Calculated properties

r²SCAN gives a (010)-oriented surface of strontium oxide SrO$_3$ (space group Aea2, orthorhombic) (12.9 Å film) a specific surface energy of 0.58 J/m2.
rMS-RPBEl predicts that a (11-20)-oriented surface of intermetallic RuPt (space group P-6m2, hexagonal) (6.9 Å film) has a calculated band gap of 0.00 eV.
BEEF-vdW gives the (100) surface of In4GaAs5 (space group I-4m2) (8.5 Å film) an IP of 5.10 eV.
HSE06 gives $\mathrm{W_{Mo}}$ (site 2 of 4) in intermetallic TaMo$_7$ (space group R-3m, rhombohedral) (1 in 28) a density of states within about 0.4 eV of the Fermi energy of 0.384 states/eV per atom.
HSE06 gives Ta substituting for Hf (site 3 of 3) in Hf5Ti2C7 (space group P-1) (1 in 10) a substitution energy E$_{sub}$ of 0.06 eV.
HSE06 predicts that $\mathrm{P_{As}}$ (6-fold site) in BaAs$_2$O$_6$ (space group C2/c, monoclinic) (1 in 8) has a calculated largest gap near E$_F$ of 5.115 eV and a calculated highest occupied to lowest unoccupied eigenvalue gap of 5.115 eV.
PBEsol predicts that a (010)-oriented surface of intermetallic TiCo (space group Pnma, orthorhombic) (10.2 Å film) (remark: doubtful: this method may have relaxed the cell to another structure than the given one) has a density of states within about 0.2 eV of the Fermi energy of 1.022 states/eV per atom.
r²SCAN predicts that MgZnGeSi$_2$O$_8$ (space group Cm, monoclinic) has an effective mass of electrons of 0.40 m₀.
PBEsol predicts that a (110)-oriented surface of BaYNO (space group Pca2$_1$, orthorhombic) (10.9 Å film) has a specific surface energy of 0.63 J/m2.
r2SCAN+rVV10 gives intermetallic HfCrRuAl (space group F-43m, cubic) a maximum spin magnetic moment on a single atom of 3.179 μ_B.
HSE06 gives Al substituting for Zn in MnZnTi2O6 (space group R3) (1 in 4) a calculated largest gap near E$_F$ of 2.588 eV, a calculated highest occupied to lowest unoccupied eigenvalue gap of 0.000 eV and a maximum spin magnetic moment on a single atom of 4.531 μ_B.
rVV10 gives $\mathrm{Sn_{Ti}}$ in TiBr$_2$I (space group Cmcm, orthorhombic) (1 in 8) a spin polarisation of the electronic states near the Fermi level of 23.87 % and a maximum spin magnetic moment on a single atom of 0.830 μ_B.
N12 predicts that a (100)-oriented surface of intermetallic Zr$_2$Al$_3$ (space group Fdd2, orthorhombic) (9.6 Å film) has a density of states within about 0.2 eV of the Fermi energy of 0.739 states/eV per atom.
SCAN+rVV10 gives Mn$_6$Si$_3$Ge (space group R3m, rhombohedral) a density of states within about 0.4 eV of the Fermi energy of 0.578 states/eV per atom, a spin polarisation of the electronic states near the Fermi level of -45.16 % and a maximum spin magnetic moment on a single atom of 2.729 μ_B.
PET-OMat-S (machine-learned potential) gives $\mathrm{Pt_{Pd}}$ (site 2 of 2) in intermetallic HfFePd$_6$ (space group P6$_3$/mmc, hexagonal) (1 in 24) a substitution energy E$_{sub}$ of -0.25 eV.
LDA predicts that intermetallic ZrCoNiSn (space group F-43m, cubic) has a density of states within about 0.2 eV of the Fermi energy of 0.964 states/eV per atom and a mean carrier speed at the Fermi energy of 2.371 10⁵ m/s.